diamond cubic Si, tantalum substitutional, overall spin moment 1 μB when the defect charge is 0, 2 μB when it is -1; r2SCAN meta-GGA (remark: such barriers missed their lab check, and real ones can be far lower); classical capture barrier from the configuration-coordinate curves (electron capture at charge 0): 0.50 eV; Marcus capture barrier (electron capture at charge 0): 0.47 eV; Marcus capture barrier (hole capture at charge -1): 2.02 eV
Ge-doped t-ZrO2 (P42/nmc, 3.12% Ge on cation sites), fully relaxed, single Zr31GeO64 SQS; r2SCAN+rVV10 (remark: not checked against measurements); mean optical permittivity: 5.08
a 3-atom Ni cluster on hydroxylated α-Al2O3(0001), with 15.3 bridging OH per nm², unreacted with the surface; r2SCAN+rVV10 (remark: this method missed its lab check; the flat form isn't level); energy of the heaped or upright form less the flat-lying form: -0.14 eV
pristine Mo(110), MoCl5 adsorbed on a full inhibitor layer of isopropanol (bound by iPrOH → C3H7O* + ½ H2; 3.9 per nm²), less one molecule per cell,, 1.54 nm² slab cell, gas phase at 10 Pa; transition-state theory on optB88-vdW//r2SCAN+rVV10 (remark: not checked against measurements; the inhibitors move aside, over an unknown barrier; with estimated vibrations); log10 of the equilibrium fractional coverage by the intact molecule, ignoring reactions (400 °C): 0.0
amorphous Ga-Zn oxide (Ga:Zn = 2:1), Ga atom (bonded to 4 O; 3.34 Å from the defect) at an O vacancy (charge +2; the missing O was bonded to 3 Ga; nearest metals Ga at 2.4 Å, Ga at 2.5 Å, Ga at 2.6 Å, Ga at 2.8 Å and Zn at 3.0 Å); r2SCAN meta-GGA (remark: not checked against measurements; a learned potential made the glass; includes a lasting rearrangement of the glass; without the cell's charged background, about 0.2 eV higher per unit of positive charge; with the core hole its sign may differ); initial-state Ga 1s binding-energy shift (relative to its element's mean in the defect-free film): 0.13 eV; initial-state Ga 1s binding-energy shift (relative to the same atom without the defect): 0.15 eV
gaseous Ir(EtCp)2, name: bis(ethylcyclopentadienyl)iridium; binary-encounter-Bethe (BEB) theory on Hartree-Fock orbitals with an ωB97M-V threshold (remark: not checked against measurements; Hartree-Fock's electronic state may differ from DFT's); total electron-impact ionization cross section at 8 eV: 0.998 Å²; total electron-impact ionization cross section at 10 eV: 2.11 Å²; total electron-impact ionization cross section at 12 eV: 4.07 Å²; total electron-impact ionization cross section at 15 eV: 7.65 Å²; total electron-impact ionization cross section at 20 eV: 15.6 Å²; total electron-impact ionization cross section at 30 eV: 27.3 Å²
amorphous form of InGaZnO4, Zn atom (bonded to 4 O; 3.99 Å from the defect) at interstitial H (charge +1; as a hydroxyl; nearest metals Ga at 2.5 Å, In at 2.6 Å, In at 2.7 Å, In at 2.9 Å and Ga at 2.9 Å); r2SCAN meta-GGA (remark: not checked against measurements; a learned potential made the glass; includes a lasting rearrangement of the glass; without the cell's charged background, about 0.2 eV higher per unit of positive charge; with the core hole its sign may differ); initial-state Zn 1s binding-energy shift (relative to its element's mean in the defect-free film): -0.41 eV; initial-state Zn 1s binding-energy shift (relative to the same atom without the defect): 0.01 eV
NbN [P-6m2], silicon diffusion by exchange with a vacancy, replacing nitrogen, with a nitrogen-site vacancy as its partner; HSE06 on r2SCAN geometries (remark: not checked against measurements; a hybrid on so coarse a k-mesh is unreliable in a metal; activation energies built on it missed their lab check); migration barrier (within the (001) plane): 4.10 eV
otherwise H-covered Si(001)-2×1, with one C atom as the first atom's partner in its dimer, reaction Cl* + H* → HCl(g) (recombinative desorption) at neighbouring atoms of two dimers in one row (Si-Cl and Si-H), 2.36 nm² cell; HSE06-D3(BJ)//r2SCAN+rVV10 with a ωB97M-V cluster correction (remark: not checked against measurements; a state with two lone dangling bonds may have a lower, spin-polarized form); reaction energy (to the adsorbed products, before desorption): 3.23 eV
Pca2₁ HfO2 with 6.25% Al on cation sites, compensated by vacancies on 1.56% of O sites, Hf30Al2O63 SQS (one configuration), (111) film strained biaxially by -1%, collective polarization reversal, anions crossing the cation planes, Pbcm-mediated; DFT (PBEsol) (remark: not checked against measurements); switching barrier: 145.8 meV per formula unit; energy of the reversed state relative to the start, with the dopants left in place: 8.6 meV per formula unit; spontaneous polarization (half the charge switched along c): 70.9 μC/cm²
first transition state in the aqueous oxidation of the Si-Si bond of Si(SiH3)F2-SiH3 (a cluster model of silicon) by HOCl, 3 further explicit waters, etchant at 1 mol/L, multistep oxidation; at this point: Si-O forms and H transfer; ωB97M-V/SMD//B3LYP-D4; Si-Si Wiberg bond order (bond to the leaving group): 0.94; intrinsic atomic orbital charge on the central Si: 1.12 e; intrinsic atomic orbital charge on the leaving Si: 0.34 e; Si-O Wiberg bond order (forming bond): 0.22
[Ru(NH3)2(OH)(H2O)3]2+ in water, octahedral, S = 1/2; ωB97M-V/SMD//B3LYP-D4 with no outer waters; lowest Wiberg bond order from Ru to ammonia: 0.47; highest Wiberg bond order from Ru to ammonia: 0.48; Wiberg bond order from Ru to hydroxide: 0.78; lowest Wiberg bond order from Ru to water: 0.26; highest Wiberg bond order from Ru to water: 0.28
Fe-for-Mo substitution in a freestanding 2H-phase MoSe2 monolayer; r2SCAN+rVV10 (remark: such values missed their lab check); transition level above valence band (+2/+1): -0.53 eV; transition level below conduction band (+2/+1): 2.10 eV; transition level relative to the vacuum level (+2/+1): -6.11 eV; transition level above valence band (+1/0): 0.27 eV; transition level below conduction band (+1/0): 1.30 eV; transition level relative to the vacuum level (+1/0): -5.31 eV
H-passivated AlN(000-1), reaction In(CH3)3(g) + H* → In(CH3)2* + CH4(g) (exchange with a surface group; the molecule's C atom bonds to the surface group's H atom, and the rest of the molecule stays on the surface) at a surface N atom, three out of four top-layer atoms carry H, 1.00 nm² simulation cell; transition-state theory on rev-vdW-DF2//r2SCAN+rVV10 (remark: not checked against measurements); log10 of the rate of crossing the barrier in s⁻¹ (from the gas at 1 Torr, per free site, 1100 °C): 1.3; log10 of the rate of crossing the barrier in s⁻¹ (from the gas at 1 Torr, per free site, 1350 °C): 1.3; log10 of the rate of crossing the barrier in s⁻¹ (from the gas at 1 Torr, per free site, 1600 °C): 1.2; log10 of the rate constant of crossing the barrier in s⁻¹ (from the adsorbed state, 1100 °C): 9.7; log10 of the rate constant of crossing the barrier in s⁻¹ (from the adsorbed state, 1350 °C): 10.3; log10 of the rate constant of crossing the barrier in s⁻¹ (from the adsorbed state, 1600 °C): 10.8
SiH3(NMe2) adsorbed on bare α-MoO3(010), associative (non-dissociative) adsorption at 0.77 nm⁻²; r2SCAN+rVV10 (remark: the gap nearly closes, so it's sensitive to the cell and method; at best metastable, as a reacted form is lower in r2SCAN+rVV10); deformation energy of the surface: 0.03 eV; deformation energy of the adsorbate: 0.05 eV; interaction energy of the deformed adsorbate and surface: -0.60 eV; nonlocal dispersion term of the adsorption energy: -0.27 eV
first transition state in the aqueous cleavage of the Si-Si bond of Si(OH)-Si across the dimer of a nine-atom cage cut from Si(100) and capped with H (a cluster model of silicon) by F⁻, 3 further explicit waters, etchant at 1 mol/L, associative path; at this point: Si-F forms; B3LYP-D4/C-PCM; Si-Si distance (bond to the leaving group): 2.402 Å; magnitude of the imaginary frequency: 56 cm-1; Si-F distance (forming bond): 2.861 Å; angle between the forming bond and the bond to the leaving group: 179 degrees
first transition state in the aqueous cleavage of the Si-O bond of Si(OSiH3)2(CH3)-OSiH3 (a cluster model of a low-k organosilicate) by HF with acetic acid, 3 further explicit waters, etchant at 1 mol/L, its parts already together, associative path; at this point: Si-F forms and 2 H transfers; ωB97M-V/SMD//B3LYP-D4; Si-O Wiberg bond order (bond to the leaving group): 0.61; intrinsic atomic orbital charge on the central Si: 1.79 e; intrinsic atomic orbital charge on the leaving O: -1.01 e; Si-F Wiberg bond order (forming bond): 0.18
the aqueous reaction Br2 + In(OH)2(AsH2)(H2O) → AsH2Br + InBr(OH)2(H2O), undissociated molecules at 1 mol/L in pure water, no explicit solvent; r2SCAN-D4/SMD//B3LYP-D4 (remark: checked against only a few measurements); Gibbs energy of reaction at 25 °C: -205.0 kJ/mol
BuSH adsorbed on bare θ-TaN(0001), ending in Ta, associative (non-dissociative) adsorption at 1.12 nm⁻²; vdW-DF2 (remark: the same calculation in r2SCAN+rVV10 missed its lab check; the surface is metastable, as it has a lower form; at best metastable, as a reacted form is lower in r2SCAN+rVV10); adsorption energy (negative if bound): -1.46 eV
gaseous Ru(O2CH)3⁺, triplet, cation of: tris(formato)ruthenium; ωB97X-D3(BJ); shortest Ru-O distance (center to ligand): 1.966 Å; longest Ru-O distance (center to ligand): 2.056 Å; smallest O-Ru-O angle: 64 degrees; largest O-Ru-O angle: 167 degrees
ionization of [MoO2(H2PO4)(OH)(H2O)2] in water to its conjugate base [MoO2(HPO4)(OH)(H2O)2]⁻ and H⁺, ligand, in any protonation state: phosphate; ωB97M-V/SMD//B3LYP-D4 with 12 explicit outer waters plus a DLPNO-CCSD(T) correction found without them (remark: the same calculation in ωB97M-V/SMD missed its lab check; the method's mean absolute error on like measurements is 1.9 log units); pKa at 25 °C: 2.1
m-HfO2(010) with TiN(001) top and bottom electrodes and 7.5 additional O atoms per nm², Ti atom (bonded to 3 O at 1.99 to 2.10 Å and 3 N at 2.10 to 2.21 Å; 4.0 Å from the defect's centre; 0.4 Å outside the electrode's outer plane) at Al on N's site (in the electrode's outer plane) in a stack; PBEsol ΔSCF on r2SCAN geometries (remark: atoms' shifts narrowly missed their lab check; one small model of the interface; includes a wider rearrangement of the stack; atoms move off their sites); core-level Ti 2p3/2 binding energy (from the Fermi level, calibrated to one measured line): 456.60 eV; core-level Ti 2p binding-energy shift (relative to the mean line inside the electrode without the defect): 1.02 eV; initial-state part of the Ti 2p shift (relative to the mean line inside the electrode without the defect): 1.04 eV; final-state (screening) part of the Ti 2p shift (relative to the mean line inside the electrode without the defect): -0.02 eV
bare (-111) surface of monoclinic ZrO2, Cl atom (bonded to Si, and to Zr of the surface) of intact adsorbed SiMe3Cl, adsorbed at a surface density of 0.75 × 10¹⁴ per cm²; r2SCAN ΔSCF on r2SCAN+rVV10 geometries (remark: its lab check passed, but had no case like this; at best metastable, as a reacted form is lower); core-level Cl 2p3/2 binding energy (from the vacuum level of the adsorbate-free surface, calibrated to one measured line): 205.31 eV
hydroxylated β-Ga2O3(010) (terminal OH: 5.8 nm⁻², bridging OH: 5.8 nm⁻²) after 5.8 OH → Br substitutions per nm², reaction OH(surface) + 1/2 Br2(g) → Br(surface) + 1/2 O2(g) + 1/2 H2(g), 1.37 nm² surface cell; RPBE//r2SCAN+rVV10 (remark: not checked against measurements); mean reaction energy (from zero up to this coverage): 1.55 eV